Calculated properties

Task: estimate the r²SCAN result for HfSi2O6 in C2 (on the lattice of TiSi2O6).
Answer: mean NN distance 1.650 Å and mean Hf-site bond distance (CN = 4) 1.930 Å

Task: estimate the PBEsol result for tetragonal LuMn<sub>2</sub>Sn<sub>2</sub> in I4/mmm (ε<sub>biax</sub> = -4.5% in the (100) plane, all other strains zero) (remark: not the ground state).
Answer: mean NN distance 2.630 Å, minimum distance from Sn to its nearest neighbors 2.503 Å and maximum distance from Sn to its first-shell neighbors 2.639 Å

Q: What does r²SCAN give for orthorhombic Hf<sub>3</sub>Ru<sub>4</sub>Ge<sub>4</sub> in Immm (in the Hf<sub>3</sub>Ni<sub>4</sub>Ge<sub>4</sub> lattice)?
A: The mean NN distance is 2.462 Å and the mean Ru-site bond distance (CN = 10) is 2.628 Å.

Q: What does HSE06 give for trigonal Na<sub>2</sub>ThSb<sub>2</sub> in P-3m1 (sheared by +0.75% between the [1-100] and [11-20] axes)?
A: The mean NN distance is 3.094 Å, the minimum distance from Na to its nearest neighbors is 3.064 Å and the maximum distance from Na to its first-shell neighbors is 3.374 Å.

Task: estimate the r²SCAN result for monoclinic Cd<sub>4</sub>GeSiO<sub>8</sub> in P2/m (in the Cd<sub>4</sub>SnSiO<sub>8</sub> lattice).
Answer: mean NN distance 2.007 Å and mean Ge-site bond distance (CN = 6) 1.964 Å

Task: estimate the r²SCAN result for tetragonal CsBe<sub>4</sub>As<sub>3</sub> in P4/mmm (in the CsBe<sub>4</sub>P<sub>3</sub> lattice).
Answer: mean NN distance 2.395 Å and average distance from the As site to its first coordination shell 2.280 Å

Q: What does PBEsol give for orthorhombic Cr<sub>5</sub>Ru<sub>3</sub> in Cmmm (in the Cr<sub>5</sub>Fe<sub>3</sub> lattice)?
A: The mean NN distance is 2.375 Å and the mean Ru-site bond distance (CN = 14) is 2.584 Å.

Q: What does r²SCAN give for orthorhombic MnRh<sub>2</sub>WO<sub>8</sub> in Cmmm (ε<sub>biax</sub> = -3.6% in the (100) plane, all other strains zero)?
A: The mean NN distance is 1.894 Å, the minimum distance from W to its nearest neighbors is 1.897 Å and the maximum distance from W to its first-shell neighbors is 1.909 Å.

Q: What does PBEsol give for CoAg4Al3 in Pm (on the lattice of CoAg4Cu3)?
A: The mean NN distance is 2.553 Å and the mean Al-site bond distance (CN = 12) is 2.697 Å.

Task: estimate the r²SCAN result for orthorhombic Ag<sub>3</sub>TeSe<sub>4</sub> in Cmmm (uniaxial strain ∥ [001]: +1%, transverse dimensions constant).
Answer: mean NN distance 2.801 Å, minimum distance from Te to its nearest neighbors 2.804 Å and maximum distance from Te to its first-shell neighbors 2.818 Å

Task: estimate the r²SCAN result for trigonal FrKNaAuTe<sub>2</sub> in P3m1 (in the FrKAgAuTe<sub>2</sub> lattice).
Answer: mean NN distance 3.085 Å and mean Na-site bond distance (CN = 3) 2.783 Å

Task: estimate the PBEsol result for BaMoF6 in R-3 (+3.38% shear strain between [11-20] and [0001]).
Answer: mean NN distance 2.029 Å, minimum distance from F to its nearest neighbors 1.955 Å and maximum distance from F to its first-shell neighbors 1.961 Å

Q: What does HSE06 give for orthorhombic SrSnO<sub>3</sub> in Imma (ε<sub>biax</sub> = +2% in the (100) plane, all other strains zero)?
A: The mean NN distance is 2.176 Å, the minimum distance from O to its nearest neighbors is 2.074 Å and the maximum distance from O to its first-shell neighbors is 2.095 Å.

Task: estimate the r²SCAN result for La3NbO7 in Pnma (+2.4% biaxial strain in the (100) plane, other dimensions held).
Answer: mean NN distance 2.179 Å, minimum distance from O to its nearest neighbors 1.924 Å and maximum distance from O to its first-shell neighbors 2.512 Å

Task: estimate the r²SCAN result for Zn7CuO8 in P4/mmm (+2% biaxial strain in the (110) plane, other dimensions held).
Answer: mean NN distance 2.147 Å, minimum distance from Cu to its nearest neighbors 2.134 Å and maximum distance from Cu to its first-shell neighbors 2.158 Å

Task: estimate the r²SCAN result for tetragonal TiTa<sub>2</sub>Al<sub>2</sub> in P4/mbm (in the TiMo<sub>2</sub>Al<sub>2</sub> lattice).
Answer: mean NN distance 2.522 Å and mean Ta-site bond distance (CN = 6) 2.625 Å

Q: What does HSE06 give for tetragonal Rb<sub>2</sub>TlCl<sub>5</sub> in I4mm (in the Cs<sub>2</sub>TlCl<sub>5</sub> lattice)?
A: The mean NN distance is 2.755 Å and the mean Rb-site bond distance (CN = 10) is 3.798 Å.

Q: What does r²SCAN give for cubic Pb<sub>3</sub>ZnS<sub>4</sub> in P-43m (in the Pb<sub>3</sub>ZnSe<sub>4</sub> lattice)?
A: The mean NN distance is 2.666 Å and the average distance from the S site to its first coordination shell is 2.487 Å.

Q: What does r²SCAN give for monoclinic TaNb<sub>2</sub>Ru<sub>8</sub>Co in Cm (ε<sub>biax</sub> = -1.5% in the (001) plane, all other strains zero)?
A: The mean NN distance is 2.669 Å, the minimum distance from Ru to its nearest neighbors is 2.655 Å and the maximum distance from Ru to its first-shell neighbors is 2.767 Å.

Task: estimate the HSE06 result for 6H-ZnS in P6<sub>3</sub>mc (ε<sub>biax</sub> = +2% in the (10-10) plane, all other strains zero).
Answer: mean NN distance 2.370 Å, minimum distance from S to its nearest neighbors 2.369 Å and maximum distance from S to its first-shell neighbors 2.390 Å

Task: estimate the r²SCAN result for rhombohedral HfAlS<sub>2</sub> in R-3m (in the HfInS<sub>2</sub> lattice).
Answer: mean NN distance 2.653 Å and mean Al-site bond distance (CN = 2) 2.973 Å

Q: What does r²SCAN give for orthorhombic Pt<sub>3</sub>Sn in Pmmn (in the Ni<sub>3</sub>Sn lattice)?
A: The mean NN distance is 2.574 Å and the mean Pt-site bond distance (CN = 12) is 2.610 Å.

Q: What does PBEsol give for tetragonal W<sub>5</sub>Mn<sub>3</sub> in I4/mmm (in the Fe<sub>5</sub>Mn<sub>3</sub> lattice)?
A: The mean NN distance is 2.384 Å and the mean W-site bond distance (CN = 8) is 2.408 Å.

Task: estimate the r²SCAN result for trigonal Hf<sub>6</sub>PbAs<sub>2</sub> in P3 (in the Hf<sub>6</sub>GeAs<sub>2</sub> lattice).
Answer: mean NN distance 2.702 Å and mean Pb-site bond distance (CN = 9) 2.873 Å